Calculated properties

## α-Tl2TeO3 (Pban)
r2SCAN+rVV10 results
magnetic moment: 0.00 μB per atom